With r2SCAN+rVV10, we obtain for a free-standing (011) film of 4 cation layers cut from polar orthorhombic (Pca21) Hf0.5Zr0.5O2 (polar axis c, Hf and Zr in alternate planes, with 3 H2O taken up on each face and 1 × (H⁺ taken off on the positive face and H⁺ added on the negative face) per 37 Å² cell) (remark: not checked against measurements; the bare film is only metastable; some molecules are loosely bound and turn easily; sensitive to the arrangement of H) a ΔIP vs. bare film (bulk VBM reference, mean of both surfaces) of 0.24 eV.

Calculations on an isolated slab with 8 metal-atom layers built from bulk P42/nmc ZrO2 in the (112) orientation (indexed with a = 3.6 Å, b = 3.6 Å, c = 5.2 Å, coverage of 3 HCl per 37 Å² on each surface) with r2SCAN+rVV10 (remark: not checked against measurements; the bare film is only metastable; it may have no barrier to the lower form; sensitive to the arrangement of H; only metastable) yield a ΔIP vs. bare film (bulk VBM reference, mean of both surfaces) of 1.70 eV.

Calculations on an isolated slab with 8 metal-atom layers built from bulk P42/nmc HfO2 in the (110) orientation (indexed with a = 3.6 Å, b = 3.6 Å, c = 5.2 Å, coverage of 2 H2O per 26 Å² on each surface) with HSE06 on r2SCAN+rVV10 geometries (remark: not checked against measurements; the bare film is only metastable; it may have no barrier to the lower form; sensitive to the arrangement of H; only metastable) yield a ΔIP vs. bare film (bulk VBM reference, mean of both surfaces) of -2.25 eV.